First-principles data

GeSSe, 2D sheet / GGA-PBE (remark: doubtful) / electron affinity (EA): 5.54 eV
Ru2CoNiAl4 (R-3m, #166) / PET-OMat-S (machine-learned potential) (remark: without LO-TO splitting) / top zone-centre optical mode: 341 1/cm
Mg2CoSi2O7 (P-421m) / PBE+U / mean atomic volume: 12.1 Å³/atom
ordered Ba0.5Sr0.5ZrO3 (Cmmm, #65) / HSE06@PBE / computed band gap Eg: 5.00 eV
VW2 (Fmmm, #69) / GGA-PBEsol / N(E) within ~0.2 eV of EF: 0.547 states/eV per atom / average band velocity magnitude at EF: 6.368 10⁵ m/s
ordered Si0.5Ge2.5N4 (Cc, #9), -0.8% equibiaxial strain in (001) / PET-OMat-S (machine-learned potential) / mean atomic volume: 12.2 Å³/atom
Pb5CdS4Se2 (Amm2) / LDA (remark: doubtful: it includes the strain energy of another functional's geometry) / formation energy: -0.46 eV atom⁻¹
WSSe, sheet, +3% uniaxial strain in its plane, at right angles to a shortest lattice vector / revPBE / electron affinity (EA): 3.90 eV
Pb2GaNbO6 (P4/mmm), on the lattice of Pb2InNbO6 / HSE06@PBE / computed smallest direct gap: 3.173 eV
Ge2InSbTe5 (P-3m1), P-3m1 order with 33% unlike pairs / rev-vdW-DF2 / N(E) within ~0.4 eV of EF: 0.340 states/eV per atom / energy relative to the P3m1 ordering: 1.302 meV per atom
CaCNAs (R3m, #160) / HSEsol / computed band gap Eg: 1.83 eV
Nb5MoN6 (P-6m2, #187), +0.8% equibiaxial strain in (0001) / GGA-PBEsol / N(E) within ~0.4 eV of EF: 0.196 states/eV per atom / strain energy per atom: 2.933 meV per atom / mean biaxial stress (tension positive): 5.906 GPa
MnNi2P (Fm-3m, #225) / GGA-PBE (remark: without LO-TO splitting) / top zone-centre optical mode: 239 1/cm
L10 NiCu / PET-OMat-S (machine-learned potential) / mean atomic volume: 11.2 Å³/atom
ordered In0.5Al0.5Sb (P-4m2, #115), -1.5% equibiaxial strain in (001) / GGA-PBEsol / strain energy per atom: 3.582 meV per atom / mean biaxial stress (tension positive): -1.103 GPa
ZrNb3C2N2 (Pm, #6) / GGA-PBEsol / N(E) within ~0.2 eV of EF: 0.550 states/eV per atom
InGaO3 (C2/m, #12) / GGA-PBEsol / computed band gap Eg: 1.39 eV [measured: band gap = 3.3 eV (β-Ga2O3 type, approximate)]
SnSi5C6 (P3m1, #156), +2.25% equibiaxial strain in (0001) / GGA-PBE / electron effective mass m*: 0.40 m_0
Ta3Mo5 (Pmmm, #47), (010) in-plane biaxial strain of +3%, no out-of-plane cell relaxation / GGA-PBEsol / N(E) within ~0.2 eV of EF: 0.595 states/eV per atom / strain energy per atom: 45.68 meV per atom / mean biaxial stress (tension positive): 14.53 GPa
3C-barium ruthenate, at 4 GPa / GGA-PBE / N(E) within ~0.2 eV of EF: 0.636 states/eV per atom / spin polarization near the Fermi level: 1.24 % / maximum spin magnetic moment on a single atom: 0.740 Bohr magnetons
MgZn4CdO6 (P3m1) / GGA-PBEsol / computed band gap Eg: 0.33 eV
Mn3Ge (Pm-3n, #223) / RPBE / N(E) within ~0.2 eV of EF: 1.379 states/eV per atom / spin polarization near the Fermi level: 42.16 % / maximum spin magnetic moment on a single atom: 0.812 Bohr magnetons [measured: Mn3Ge (hexagonal, P63/mmc): ordered moment = 2 μB (for Mn, neutron diffraction)]
fct CoPt / GGA-PBE / polycrystalline longitudinal elastic wave velocity vl: 4.825 km s⁻¹ / isotropic aggregate VS: 2.638 km s⁻¹ / ΘD (elastic): 368.0 K
HfS2 (hafnium disulfide), 2D sheet / GGA-PBE / IP: 6.43 eV
ordered SnSe0.25Te0.75 (P4/mmm, #123), -4.5% equibiaxial strain in (001) / GGA-PBEsol (remark: without LO-TO splitting) / top zone-centre optical mode: 138 1/cm
InAs (indium arsenide) / PET-OMat-S (machine-learned potential) / Vickers hardness predicted by an empirical model: 3.946 GPa / polycrystalline longitudinal elastic wave velocity vl: 3.974 km s⁻¹ / isotropic aggregate VS: 2.219 km s⁻¹ / ΘD (elastic): 237.5 K [measured: Knoop hardness = 330 kgf/mm², or 3.24 GPa (298 K), longitudinal speed of sound = 4.35 km/s, transverse speed of sound = 2.35 km/s, Debye temperature = 251 K (cubic)]
YLuO3 (P3m1) / GGA-PBE / static dielectric constant ε0: 21.2
HfO2 (P42/nmc), at 8 GPa / LDA / lowest zone-centre optic mode frequency (negative when imaginary): 113.9 1/cm / average high-frequency dielectric constant: 5.261 / polarization-averaged long-wavelength refractive index: 2.294 / birefringence (ne − no): -0.083 [measured: HfO2 (phase not stated) at ambient pressure: electronic permittivity = 4 (from refractive index squared), refractive index = 1.95 (infrared)]
Ga3AlAs4 (R3m), +1.5% uniaxial strain along [1-100] / PET-OMat-S (machine-learned potential) / strain energy per atom: 1.724 meV per atom / axial stress under uniaxial loading (tensile positive): 1.517 GPa
ordered TiSi0.5Ge0.5 (Pmmm, #47) / GGA-PBEsol / maximum first-shell Ti–neighbour separation r_max: 2.876 angstrom
Na5LiS6 (Amm2, #38), (001) in-plane biaxial strain of -2.25%, no out-of-plane cell relaxation / r²SCAN / hole effective mass mh* harmonically averaged over directions: 0.907 m_0 / strain energy per atom: 5.272 meV per atom / mean biaxial stress (tension positive): -1.852 GPa
Pt2Ge (P63/mmc) / GGA-PBEsol / N(E) within ~0.2 eV of EF: 0.526 states/eV per atom